DFT results

Q: What does PBEsol give for S2SeTe2Zn5 [R3m]?
A: The formation enthalpy is -0.57 eV per atom.

Q: What does BEEF-vdW give for InRbS4Y2 [P-6m2]?
A: The volume is 27.3 A^3/atom.

Task: estimate the r2SCAN result for V6Pd2CuAu [Amm2] (-1% uniaxial strain along [001]).
Answer: a-axis length 4.286 angstrom, b lattice parameter 4.289 angstrom, unit-cell edge length c 15.02 angstrom, calculated density 9.373 g/cm³, average nearest-neighbor distance 2.572 angstrom and distance from copper to the closest atom in its first coordination shell 2.639 angstrom

Task: estimate the evGW0@r2SCAN result for chalcopyrite BeN2Si.
Answer: calculated minimum direct band gap 5.240 eV

Q: What does HSE06 give for Al4As3Ga2N3 [Cm] (+0.8% uniaxial strain parallel to [100])?
A: The volume is 16.1 A^3/atom.

Q: What does HSE06+BSE give for ILi [P-3m1]?
A: The lowest direct exciton binding energy is 0.631 eV, the first bright exciton energy EX is 4.588 eV and the n at 589 nm including e–h interaction is 2.009.
When ILi (Fm-3m) is measured, the refractive index is 1.96 (298 K, Eu-activated).

Q: What does BEEF-vdW give for Mn2InP2 [Cmmm] (remark: not the ground state; doubtful)?
A: The volume is 18.2 A^3/atom.

Task: estimate the vdW-DF2 result for Pb2Sn3HgSe6 [Cm].
Answer: calculated minimum direct band gap 0.751 eV